Q: What does PBE+D3(BJ) give for beta-AlGaO3 (C2/m) (remark: doubtful: it includes the strain energy of another functional's geometry)?
A: The ΔH_mix relative to Ga2O3 (C2/m) and Al2O3 (C2/m) is 4.616 meV atom⁻¹.

Q: What does r2SCAN give for P substituting for Si (site 2 of 3) in Sn3Ge4Si3 (Cm) (1 in 9) (remark: doubtful: the k-mesh, or the interpolation on it, may be too coarse)?
A: The a-axis lattice constant is 13.72 Å, the length of lattice vector b is 4.186 Å, the cell length c is 10.17 Å and the ΔV/V (per-atom volumes) is 1.050 %.